Calculated properties

At the MACE-MPA-0 (machine-learned potential) level, Ca substituting for Sr in SrAuAg in Pnma (1 in 8) shows a substitution energy of 0.07 eV.
At the SOGGA11 level, bismuth substituting for indium (site 1 of 2) in bixbyite diindium trioxide (site fraction 1/16) shows a substitution energy of 1.52 eV.
At the PET-OMat-S+D3(BJ) (machine-learned potential) level, sulfur substituting for antimony (site 5 of 6) in InGaSb2 in Pm, #6 (site fraction 1/12) shows a substitution energy of -0.82 eV.
At the PET-OMat-S (machine-learned potential) level, indium substituting for silicon in ThSiSe in I4/mmm, #139 (site fraction 1/10) shows a substitution energy of 0.64 eV.
At the DFT-PBEsol level, vanadium substituting for aluminum in NiAs-type aluminium arsenide in P6_3/mmc, #194 (site fraction 1/36) shows a substitution energy of 0.26 eV.
At the DFT-r2SCAN level, bismuth substituting for indium in pyrochlore-type indium pyrosilicate (site fraction 1/8) shows a substitution energy of 2.29 eV.
At the DFT-PBEsol level, mercury substituting for gallium (site 1 of 2) in Cs3GaP2 in P2_1/c, #14 (site fraction 1/8) (remark: doubtful) shows a substitution energy of 1.20 eV.
According to DFT-PBEsol, tellurium substituting for selenium (site 3 of 7) in Cd5Zn2Se7 in R3m, #160 (site fraction 1/21) has a substitution energy of 0.33 eV.
At the DFT (LDA) level, titanium substituting for hafnium in Hf4Mn in I4/m, #87 (site fraction 1/20) (remark: doubtful: it includes the strain energy of another functional's geometry) shows a substitution energy of -0.06 eV.
At the rev-vdW-DF2 level, In substituting for Ge in BeAg2GeS4 in I-4 (1 in 4) (remark: doubtful: it includes the strain energy of another functional's geometry) shows a substitution energy of 0.29 eV.
According to MACE-MPA-0 (machine-learned potential), antimony substituting for tin (8-fold site) in Rh5Sn3 in Cmmm, #65 (site fraction 1/12) has a substitution energy of 0.15 eV.
According to DFT-PBEsol, gold substituting for rhodium (11-fold site) in NbRh5Si in P4/mmm, #123 (site fraction 1/20) has a substitution energy of 0.42 eV.
According to DFT (LDA), niobium substituting for tungsten in WMoS2Se2 in Pmn2_1, #31 (site fraction 1/4) (remark: doubtful: it includes the strain energy of another functional's geometry) has a substitution energy of -0.70 eV.
At the N12 level, Cd substituting for Zn in La3Pt4Zn4 in C2/m (1 in 12) (remark: doubtful: it includes the strain energy of another functional's geometry) shows a substitution energy of 0.40 eV.
According to DFT-PBEsol, lead substituting for silicon (5-fold site) in CaCu4Si3 in P4/mmm, #123 (site fraction 1/12) (remark: doubtful) has a substitution energy of 1.01 eV.
At the MS0 level, nickel substituting for rhodium in LiScRhSb in F-43m, #216 (site fraction 1/8) (remark: doubtful: it includes the strain energy of another functional's geometry) shows a substitution energy of 1.90 eV.